Computed values

InAl2P3 in P3m1, neutral aluminum vacancy (V_Al) (site 2 of 2), simulation box of 24 atoms | PBE+D3 (remark: doubtful) | M_tot per cell 1.072 μB